DFT results

r²SCAN run on AgCuInGaTe4 [I-4] finished: non-SOC r2SCAN band gap = 0.60 eV
r²SCAN run on cubic K₃OAt [Pm3̄m, No. 221] finished: non-SOC r2SCAN band gap = 1.24 eV
r²SCAN run on Cs2K2HgSb2 [R-3m] finished: non-SOC r2SCAN band gap = 1.14 eV
r²SCAN run on rhombohedral CaRb₆Cl₈ [R3̄, No. 148] finished: non-SOC r2SCAN band gap = 5.55 eV